When Au in an interstitial position (Au_i) in 3C-SiC (F-43m) (q = +1, no scattering by free electrons or holes) is calculated with HSE06 (partly with r2SCAN force constants) + T-matrix and Boltzmann transport (remark: the same calculation in r2SCAN missed its lab check on dopants that give free carriers; the defect's scattering is probably a little low; from a small supercell, whose images affect the defect strongly), the lattice thermal conductivity at 300 K for a defect concentration of 1 × 10¹⁷ cm⁻³ is 536 W/m·K, the κph (T = 300 K, n_def = 1 × 10¹⁸ cm⁻³) is 502 W/m·K, the 300 K lattice thermal conductivity at a defect density of 1E19 cm-3 is 360 W/m·K and the lattice thermal conductivity κL (300 K, 1e20 defects/cm³) is 132 W/m·K.